Computed values

We ran r2SCAN+rVV10 on the reaction OMe* + SiMe3(NMe2) → NMe2* + SiMe3(OMe) (SiMe3(NMe2) = (dimethylamino)trimethylsilane) on (101) surface of α-cristobalite SiO2 at a coverage of 4.9 OCH3 nm⁻² (surface cell area 1.63 nm²) and found that its d(N–Si) of the new bond in the product is 1.69 angstrom.

When a single N-for-O substitution in amorphous-phase InGaZnO4 (O position, pre-defect bond distances (Å): 1.85 (Ga), 2.05 (Zn), 2.16 (In), 2.55 (In), E_C − E_F = 0, ref. ½N2 and ½O2) is calculated with DD-PBE0 (remark: a learned potential made the glass; not checked against measurements, and a related check on crystals missed; one site in one model), the formation energy of the defect in the +1 charge state is 5.94 eV and the formation energy of the defect in the -1 charge state is 3.45 eV.